Calculated properties

According to r2SCAN ΔSCF, an In atom (neighbours O at 2.07, 2.12, 2.15 and 2.18 Å; H at 1.84 Å; nearest metal Zn at 3.23 Å; 1.84 Å from the defect) at an O vacancy holding two H (charge 0; as two H on metals; the missing O was bonded to 3 In and 1 Zn; nearest metals In at 2.0 Å, In at 2.1 Å, In at 2.4 Å, Zn at 2.7 Å and In at 3.3 Å) in amorphous InZnO_x (In/Zn = 2/1) (remark: not checked against measurements; a learned potential made the glass) has a core-level In 3d binding-energy shift (relative to its element's mean in the defect-free film) of 0.06 eV.
According to HSE06 ΔSCF on r2SCAN geometries, an In atom (with a share of the trapped electrons; neighbours O at 2.13, 2.21, 2.28 and 2.31 Å; nearest metal Ga at 2.60 Å; 1.92 Å from the defect) at an O vacancy with one H 3.2 Å away (charge -1; as H on metal; the missing O was bonded to 2 In, 1 Ga and 1 Zn; the metals nearest to the vacant site are Ga at 1.5 Å, In at 1.9 Å, In at 2.1 Å, Ga at 3.7 Å and In at 3.8 Å) in amorphous oxide with a metal composition of In:Ga:Zn = 4:1:1 (remark: not checked against measurements; a learned potential made the glass; it may ionize in a larger cell; metals trap two of the electrons, and in HSE06 such forms are almost never as stable as charge +1; includes a lasting rearrangement of the glass; without the cell's charged background, about 0.2 eV higher per unit of positive charge) has a core-level In 3d binding-energy shift (relative to its element's mean in the defect-free film) of -0.21 eV.
According to r2SCAN ΔSCF on HSE06 geometries, an In atom (bonded to 4 O at 1.98 to 2.32 Å; 2.9 Å from the defect's centre; 1.6 Å into the amorphous SiO2 from the interface) at an O vacancy with added N (charge +5; 0.5 Å into the amorphous InGaZnO4 from the interface) in a stack of amorphous SiO2 film on amorphous InGaZnO4 (remark: atoms' shifts narrowly missed their lab check; one small model of the interface; includes a wider rearrangement of the stack; an unsure alignment; atoms move off their sites; the passivant doesn't stay bonded at the defect; includes this model's interface dipole) has a core-level In 3d binding-energy shift (relative to the mean line inside the amorphous InGaZnO4 without the defect) of 2.09 eV.
According to r2SCAN ΔSCF, hafnium-site aluminum next to hafnium-site indium in m-HfO2 (charge -2, atom: In with 7 O at 2.11 to 2.54 Å, part of the defect) (remark: such values missed their lab check, which had only other elements) has a core-level In 3d binding-energy shift (relative to In on Hf's site at charge -1) of -0.02 eV, an initial-state part of the In 3d shift (relative to In on Hf's site at charge -1) of -0.01 eV and a final-state (screening) part of the In 3d shift (relative to In on Hf's site at charge -1) of -0.01 eV.
At the LAK ΔSCF on r2SCAN geometries level, an In atom (with a share of the trapped electrons; neighbours O at 2.17, 2.18, 2.50 and 2.53 Å; nearest metal Zn at 2.66 Å; 1.79 Å from the defect) at an O vacancy holding one H (charge -1; as H on metal; the missing O was bonded to 1 In and 3 Zn; nearest metals Zn at 1.7 Å, In at 1.8 Å, Zn at 2.2 Å, Zn at 2.5 Å and Zn at 3.5 Å) in amorphous In-Ga-Zn oxide (In:Ga:Zn = 1:1:2) (remark: not checked against measurements; a learned potential made the glass; it may ionize in a larger cell; metals trap two of the electrons, and in HSE06 such forms are almost never as stable as charge +1; without the cell's charged background, about 0.2 eV higher per unit of positive charge) shows a core-level In 3d binding-energy shift (relative to its element's mean in the defect-free film) of -0.83 eV.
At the HSE06 ΔSCF on r2SCAN geometries level, substitutional carbon next to substitutional indium in Ge-I (at the measured lattice, charge -1, atom: In with 1 C at 2.27 Å and 3 Ge at 2.60 to 2.61 Å, part of the defect) (remark: such values missed their lab check, which had only other elements; one k-point can split like atoms by about 0.3 eV) shows a core-level In 3d binding-energy shift (relative to In on Ge's site at charge -1) of 0.27 eV.
According to PBEsol ΔSCF on r2SCAN geometries, C on P's site next to P on In's site in zinc-blende InP (F-43m) (charge -1, atom: In with 1 C at 2.32 Å and 3 P at 2.58 to 2.59 Å, 2.3 Å from the defect) (remark: such values missed their lab check, which had only other elements; one k-point can split like atoms by about 0.3 eV) has a core-level In 3d binding-energy shift (relative to the perfect crystal) of -0.12 eV.
According to r2SCAN ΔSCF, an In atom (with a share of the trapped electrons; neighbours O at 2.09, 2.22, 2.24 and 2.27 Å; nearest metal Ga at 2.66 Å; 2.82 Å from the defect) at an O vacancy holding one H (charge -1; as H on metal; the missing O was bonded to 1 In and 2 Ga; nearest metals Ga at 2.0 Å, Ga at 2.2 Å, In at 2.3 Å, In at 2.8 Å and In at 3.5 Å) in amorphous InGaO_x (In/Ga = 1/1) (remark: not checked against measurements; a learned potential made the glass; metals trap two of the electrons, and in HSE06 such forms are almost never as stable as charge +1; includes a lasting rearrangement of the glass; without the cell's charged background, about 0.2 eV higher per unit of positive charge) has a core-level In 3d binding-energy shift (relative to its element's mean in the defect-free film) of -0.27 eV.
According to HSE06 ΔSCF on r2SCAN geometries, an In atom (with a share of the trapped electrons; neighbours O at 2.17, 2.20 and 2.29 Å; nearest metal In at 2.92 Å; 4.08 Å from the defect) at an O vacancy holding one H (charge -1; as H on metal; the missing O was bonded to 2 In and 2 Ga; nearest metals Ga at 1.8 Å, In at 2.4 Å, Ga at 2.5 Å, In at 3.1 Å and In at 3.3 Å) in amorphous oxide with a metal composition of In:Ga:Zn = 2:3:1 (remark: not checked against measurements; a learned potential made the glass; it may ionize in a larger cell; metals trap two of the electrons, and in HSE06 such forms are almost never as stable as charge +1; without the cell's charged background, about 0.2 eV higher per unit of positive charge) has a core-level In 3d binding-energy shift (relative to its element's mean in the defect-free film) of -0.63 eV.
At the HSE06 ΔSCF on r2SCAN geometries level, the nearest metal to an H on metal at an O vacancy holding two H (charge 0) in amorphous oxide with a metal composition of In:Ga:Zn = 10:1:1 (remark: not checked against measurements; a learned potential made the glass; some sites include a lasting rearrangement of the glass) shows a core-level In 3d binding-energy shift (relative to its element's mean in the defect-free film, mean over 10 sites where that is In) of 0.03 eV, a core-level In 3d binding-energy shift (relative to its element's mean in the defect-free film, lowest of 10 sites where that is In) of -0.28 eV, a core-level In 3d binding-energy shift (relative to its element's mean in the defect-free film, highest of 10 sites where that is In) of 0.38 eV, a scatter (1σ) of the core-level In 3d binding-energy shift (over 10 sites where that is In) of 0.25 eV, a core-level In 3d binding-energy shift (relative to its element's mean in the defect-free film, mean over the 3 sites where it's bonded to 4 O and 1 H) of -0.01 eV and a core-level In 3d binding-energy shift (relative to its element's mean in the defect-free film, mean over the 5 sites where it's bonded to 5 O and 1 H) of -0.01 eV.
According to r2SCAN ΔSCF, an In atom (with a share of the trapped electrons; neighbours O at 2.13, 2.13 and 2.22 Å; nearest metal Ga at 2.95 Å; 1.57 Å from the defect) at an O vacancy (charge 0; the missing O was bonded to 2 In and 1 Ga; nearest metals In at 1.6 Å, Ga at 1.7 Å, In at 2.4 Å, Zn at 3.3 Å and In at 3.6 Å) in amorphous oxide with a metal composition of In:Ga:Zn = 5:1:6 (remark: not checked against measurements; a learned potential made the glass; it may ionize in a larger cell) has a core-level In 3d binding-energy shift (relative to its element's mean in the defect-free film) of -0.50 eV.
According to LAK ΔSCF on r2SCAN geometries, an In atom (with a share of the trapped electrons; neighbours O at 2.13, 2.18, 2.21 and 2.23 Å; nearest metal In at 2.81 Å; 3.61 Å from the defect) at an O vacancy holding one H (charge -1; as H on metal; the missing O was bonded to 4 In; nearest metals In at 2.0 Å, In at 2.3 Å, In at 2.3 Å, In at 2.3 Å and In at 3.6 Å) in amorphous InGaO_x (In/Ga = 3/1) (remark: not checked against measurements; a learned potential made the glass; it may ionize in a larger cell; metals trap two of the electrons, and in HSE06 such forms are almost never as stable as charge +1; without the cell's charged background, about 0.2 eV higher per unit of positive charge) has a core-level In 3d binding-energy shift (relative to its element's mean in the defect-free film) of -0.66 eV.
According to r2SCAN ΔSCF, an In atom (with a share of the trapped electrons; neighbours O at 2.13, 2.17, 2.27 and 2.36 Å; nearest metal Zn at 2.61 Å; 5.11 Å from the defect) at an O vacancy holding one H (charge -1; as H on metal; the missing O was bonded to 1 Ga and 2 Zn; nearest metals Ga at 1.8 Å, Zn at 1.9 Å, Zn at 2.5 Å, Ga at 2.9 Å and Zn at 3.4 Å) in amorphous oxide with a metal composition of In:Ga:Zn = 1:3:6 (remark: not checked against measurements; a learned potential made the glass; it may ionize in a larger cell; metals trap two of the electrons, and in HSE06 such forms are almost never as stable as charge +1; without the cell's charged background, about 0.2 eV higher per unit of positive charge) has a core-level In 3d binding-energy shift (relative to its element's mean in the defect-free film) of -0.96 eV.
According to LAK ΔSCF on r2SCAN geometries, an In atom (neighbours O at 2.10, 2.12, 2.14, 2.22, 2.24 and 2.32 Å; nearest metal In at 3.07 Å; 2.73 Å from the defect) at interstitial H (charge +1; as a hydroxyl; nearest metals Zn at 2.4 Å, Ga at 2.4 Å, In at 2.6 Å, In at 2.6 Å and In at 2.7 Å) in amorphous oxide with a metal composition of In:Ga:Zn = 1:2:1 (remark: not checked against measurements; a learned potential made the glass; without the cell's charged background, about 0.2 eV higher per unit of positive charge) has a core-level In 3d binding-energy shift (relative to its element's mean in the defect-free film) of 0.14 eV.
At the LAK ΔSCF on r2SCAN geometries level, an In atom (with a share of the trapped electrons; neighbours O at 2.12, 2.17 and 2.19 Å; nearest metal In at 3.19 Å; 2.94 Å from the defect) at interstitial H (charge -1; as a hydroxyl; nearest metals In at 2.6 Å, In at 2.7 Å, In at 2.7 Å, In at 2.9 Å and In at 3.5 Å) in amorphous In2O3 (a-In2O3) (remark: not checked against measurements; a learned potential made the glass; it may ionize in a larger cell; metals trap two of the electrons, and in HSE06 such forms are almost never as stable as charge +1; includes a lasting rearrangement of the glass; without the cell's charged background, about 0.2 eV higher per unit of positive charge) shows a core-level In 3d binding-energy shift (relative to its element's mean in the defect-free film) of -0.61 eV.
At the HSE06 ΔSCF on r2SCAN geometries level, an In atom (with a share of the trapped electrons; neighbours O at 2.18 and 2.19 Å; nearest metal Zn at 3.06 Å; 3.56 Å from the defect) at interstitial H (charge -1; as a hydroxyl; nearest metals Zn at 2.4 Å, In at 2.5 Å, Zn at 2.6 Å, Zn at 3.0 Å and In at 3.0 Å) in amorphous oxide with a metal composition of In:Ga:Zn = 2:1:2 (remark: not checked against measurements; a learned potential made the glass; it may ionize in a larger cell; metals trap two of the electrons, and in HSE06 such forms are almost never as stable as charge +1; includes a lasting rearrangement of the glass; without the cell's charged background, about 0.2 eV higher per unit of positive charge) shows a core-level In 3d binding-energy shift (relative to its element's mean in the defect-free film) of -0.67 eV.
At the HSE06 ΔSCF on r2SCAN geometries level, an In atom (neighbours O at 2.14, 2.14, 2.15, 2.40 and 2.49 Å; H at 1.80 Å; nearest metal In at 3.16 Å; 1.8 Å from the defect) at an O vacancy holding one H (charge +1; as H on metal; the missing O was bonded to 3 In; nearest metals In at 2.0 Å, In at 2.5 Å, In at 3.2 Å, In at 3.3 Å and Ga at 3.5 Å) in amorphous In-Ga-Zn oxide (In:Ga:Zn = 3:2:1) (remark: not checked against measurements; a learned potential made the glass; without the cell's charged background, about 0.2 eV higher per unit of positive charge) shows a core-level In 3d binding-energy shift (relative to its element's mean in the defect-free film) of 0.03 eV.
At the LAK ΔSCF on r2SCAN geometries level, an In atom (neighbours O at 2.01, 2.13, 2.14, 2.16 and 2.23 Å; nearest metal In at 3.15 Å) in amorphous InGaO_x (In/Ga = 1/5) (defect-free, quenched sample 5) (remark: not checked against measurements; a learned potential made the glass) shows a core-level In 3d binding-energy shift (relative to its element's mean in the defect-free film) of 0.10 eV.
At the r2SCAN ΔSCF level, an In atom (neighbours O at 2.09, 2.11, 2.22, 2.25, 2.27 and 2.47 Å; nearest metal Zn at 3.12 Å; 3.2 Å from the defect) at interstitial H (charge +1; as a hydroxyl; nearest metals In at 2.6 Å, Zn at 2.6 Å, In at 2.6 Å, In at 2.7 Å and In at 3.2 Å) in amorphous In-Zn oxide (In:Zn = 1:1) (remark: not checked against measurements; a learned potential made the glass; without the cell's charged background, about 0.2 eV higher per unit of positive charge) shows a core-level In 3d binding-energy shift (relative to its element's mean in the defect-free film) of 0.18 eV.
At the HSE06 ΔSCF on r2SCAN geometries level, a metal with a share of the trapped electrons at interstitial H (charge -1; with two electrons trapped on metals) in amorphous In-Ga oxide (In:Ga = 2:1) (remark: not checked against measurements; a learned potential made the glass; without the cell's charged background, about 0.2 eV higher per unit of positive charge; some sites may ionize in a larger cell; some sites aren't minima in HSE06; some sites include a lasting rearrangement of the glass; most sites are probably less stable than at charge +1) shows a core-level In 3d binding-energy shift (relative to its element's mean in the defect-free film, mean over 48 sites where that is In) of -0.49 eV, a core-level In 3d binding-energy shift (relative to its element's mean in the defect-free film, lowest of 48 sites where that is In) of -1.34 eV, a core-level In 3d binding-energy shift (relative to its element's mean in the defect-free film, highest of 48 sites where that is In) of 0.10 eV, a core-level In 3d binding-energy shift (relative to its element's mean in the defect-free film, mean over the 8 sites where it's bonded to 3 O) of -0.61 eV, a core-level In 3d binding-energy shift (relative to its element's mean in the defect-free film, mean over the 27 sites where it's bonded to 4 O) of -0.47 eV and a core-level In 3d binding-energy shift (relative to its element's mean in the defect-free film, mean over the 12 sites where it's bonded to 5 O) of -0.44 eV.
According to r2SCAN ΔSCF on HSE06 geometries, an In atom (bonded to 6 O at 2.12 to 2.23 Å; 3.8 Å from the defect's centre; 2.1 Å into the amorphous In2O3 from the interface) at an In vacancy with added 3 H (charge 0; 3.4 Å into the amorphous In2O3 from the interface) in a stack of amorphous HfO2 film on amorphous In2O3 (remark: atoms' shifts narrowly missed their lab check; one small model of the interface; includes a wider rearrangement of the stack) has a core-level In 3d binding-energy shift (relative to the same atom without the defect) of 0.26 eV.
According to r2SCAN ΔSCF, an In atom (with a share of the trapped electrons; neighbours O at 2.03, 2.13 and 2.16 Å; nearest metal Ga at 2.59 Å; 4.21 Å from the defect) at interstitial H (charge -1; as a hydroxyl; nearest metals Ga at 2.5 Å, Zn at 2.5 Å, Ga at 2.5 Å, Ga at 2.5 Å and Ga at 2.7 Å) in amorphous oxide with a metal composition of In:Ga:Zn = 1:4:1 (remark: not checked against measurements; a learned potential made the glass; metals trap two of the electrons, and in HSE06 such forms are almost never as stable as charge +1; includes a lasting rearrangement of the glass; without the cell's charged background, about 0.2 eV higher per unit of positive charge) has a core-level In 3d binding-energy shift (relative to its element's mean in the defect-free film) of -0.18 eV.
According to HSE06 ΔSCF on r2SCAN geometries, an In atom (with a share of the trapped electrons; neighbours O at 2.16, 2.23, 2.24, 2.25 and 2.52 Å; nearest metal Zn at 2.75 Å; 2.0 Å from the defect) at an O vacancy (charge 0; the missing O was bonded to 3 In and 1 Zn; nearest metals Zn at 1.7 Å, In at 2.0 Å, In at 2.2 Å, In at 2.8 Å and Zn at 3.0 Å) in amorphous oxide with a metal composition of In:Ga:Zn = 5:1:3 (remark: not checked against measurements; a learned potential made the glass; it may ionize in a larger cell) has a core-level In 3d binding-energy shift (relative to its element's mean in the defect-free film) of -0.69 eV.
At the LAK ΔSCF on r2SCAN geometries level, an In atom (neighbours O at 2.10, 2.11, 2.12, 2.17 and 2.27 Å; nearest metal Ga at 2.85 Å; 2.8 Å from the defect) at interstitial H (charge +1; as a hydroxyl; nearest metals Zn at 2.4 Å, In at 2.6 Å, In at 2.7 Å, In at 2.8 Å and In at 3.4 Å) in amorphous oxide with a metal composition of In:Ga:Zn = 3:1:1 (remark: not checked against measurements; a learned potential made the glass; without the cell's charged background, about 0.2 eV higher per unit of positive charge) shows a core-level In 3d binding-energy shift (relative to its element's mean in the defect-free film) of 0.27 eV.
At the LAK ΔSCF on r2SCAN geometries level, an In atom (neighbours O at 2.07, 2.08, 2.09, 2.11 and 2.20 Å; nearest metal In at 2.98 Å; 2.6 Å from the defect) at interstitial H (charge +1; as a hydroxyl; nearest metals In at 2.5 Å, In at 2.6 Å, Ga at 2.9 Å, In at 3.2 Å and In at 3.5 Å) in underdense amorphous InGaZnO4 of density 5.53 g/cm³ (remark: not checked against measurements; a learned potential made the glass; without the cell's charged background, about 0.2 eV higher per unit of positive charge) shows a core-level In 3d binding-energy shift (relative to its element's mean in the defect-free film) of 0.48 eV.
According to LAK ΔSCF on r2SCAN geometries, an In atom (with a share of the trapped electrons; neighbours O at 2.13, 2.14 and 2.15 Å; nearest metal Zn at 2.65 Å; 4.02 Å from the defect) at interstitial H (charge -1; as a hydroxyl; nearest metals In at 2.5 Å, In at 2.6 Å, In at 2.6 Å, In at 2.8 Å and In at 2.9 Å) in amorphous InZnO_x (In/Zn = 5/1) (remark: not checked against measurements; a learned potential made the glass; it may ionize in a larger cell; metals trap two of the electrons, and in HSE06 such forms are almost never as stable as charge +1; without the cell's charged background, about 0.2 eV higher per unit of positive charge) has a core-level In 3d binding-energy shift (relative to its element's mean in the defect-free film) of -0.74 eV.
At the r2SCAN ΔSCF level, an In atom (neighbours O at 2.13, 2.16, 2.18, 2.23 and 2.26 Å; H at 1.96 Å; nearest metal Zn at 3.08 Å; 1.96 Å from the defect) at an O vacancy holding two H (charge 0; as two H on metals; the missing O was bonded to 3 In and 1 Zn; nearest metals In at 2.0 Å, In at 2.1 Å, Zn at 2.5 Å, In at 2.6 Å and Zn at 3.2 Å) in amorphous In-Ga-Zn oxide (In:Ga:Zn = 2:1:3) (remark: not checked against measurements; a learned potential made the glass) shows a core-level In 3d binding-energy shift (relative to its element's mean in the defect-free film) of 0.03 eV.
At the PBEsol ΔSCF on HSE06 geometries level, an In atom (bonded to 5 O at 2.07 to 2.37 Å and 1 N at 2.29 Å; bonded to the added N; 0.5 Å into the amorphous Al2O3 from the interface) at an O vacancy with added N (charge +5; 1.8 Å into the amorphous Al2O3 from the interface) in a stack of amorphous Al2O3 on amorphous InGaZnO4 (remark: atoms' shifts narrowly missed their lab check; one small model of the interface; includes a wider rearrangement of the stack; an unsure alignment; atoms move off their sites; a final state kept from drawing electrons into an empty level; the band offset between the layers probably has the wrong sign) shows a core-level In 3d binding-energy shift (relative to the mean line inside the amorphous InGaZnO4 without the defect) of 1.23 eV, an initial-state part of the In 3d shift (relative to the mean line inside the amorphous InGaZnO4 without the defect) of 1.12 eV and a final-state (screening) part of the In 3d shift (relative to the mean line inside the amorphous InGaZnO4 without the defect) of 0.11 eV.
According to LAK ΔSCF on r2SCAN geometries, an In atom (with a share of the trapped electrons; neighbours O at 2.21, 2.24, 2.31 and 2.33 Å; nearest metal In at 3.16 Å; 3.2 Å from the defect) at interstitial H (charge -1; as a hydroxyl; nearest metals Zn at 2.2 Å, Zn at 2.4 Å, Zn at 2.5 Å, Zn at 2.5 Å and Zn at 2.6 Å) in amorphous InZnO_x (In/Zn = 1/2) (remark: not checked against measurements; a learned potential made the glass; it may ionize in a larger cell; metals trap two of the electrons, and in HSE06 such forms are almost never as stable as charge +1; includes a lasting rearrangement of the glass; without the cell's charged background, about 0.2 eV higher per unit of positive charge) has a core-level In 3d binding-energy shift (relative to its element's mean in the defect-free film) of -0.62 eV.
At the PBEsol ΔSCF on HSE06 geometries level, an In atom (bonded to 7 O at 2.19 to 2.47 Å; bonded to the added O; 5.4 Å into the amorphous InGa3Zn2O8 from the other interface) at interstitial O (charge -2; 6.5 Å into the amorphous InGa3Zn2O8 from the interface) in a stack of amorphous Al2O3 on amorphous InGa3Zn2O8 (remark: atoms' shifts narrowly missed their lab check; one small model of the interface; includes a wider rearrangement of the stack; atoms move off their sites) shows a core-level In 3d binding-energy shift (relative to the same atom without the defect) of -0.42 eV, an initial-state part of the In 3d shift (relative to the same atom without the defect) of -0.41 eV and a final-state (screening) part of the In 3d shift (relative to the same atom without the defect) of -0.01 eV.
At the HSE06 ΔSCF on r2SCAN geometries level, an In atom (neighbours O at 2.03, 2.15, 2.24, 2.35 and 2.53 Å; H at 1.88 Å; nearest metal Zn at 3.10 Å; 1.86 Å from the defect) at an O vacancy holding one H (charge +1; as H on metal; the missing O was bonded to 2 In and 1 Ga; nearest metals In at 1.9 Å, In at 2.1 Å, Ga at 2.8 Å, Zn at 3.3 Å and Ga at 3.4 Å) in amorphous In-Ga-Zn oxide (In:Ga:Zn = 1:3:2) (remark: not checked against measurements; a learned potential made the glass; without the cell's charged background, about 0.2 eV higher per unit of positive charge) shows a core-level In 3d binding-energy shift (relative to its element's mean in the defect-free film) of 0.30 eV.
At the HSE06 ΔSCF on r2SCAN geometries level, an In atom (with a share of the trapped electrons; neighbours O at 2.13, 2.16 and 2.18 Å; nearest metal Zn at 2.53 Å; 2.2 Å from the defect) at an O vacancy holding one H (charge -1; as H on metal; the missing O was bonded to 2 In and 2 Zn; nearest metals Zn at 2.1 Å, In at 2.2 Å, In at 2.3 Å, Zn at 2.8 Å and Zn at 3.0 Å) in amorphous InZnO_x (In/Zn = 1/3) (remark: not checked against measurements; a learned potential made the glass; it may ionize in a larger cell; metals trap two of the electrons, and in HSE06 such forms are almost never as stable as charge +1; without the cell's charged background, about 0.2 eV higher per unit of positive charge) shows a core-level In 3d binding-energy shift (relative to its element's mean in the defect-free film) of -0.44 eV.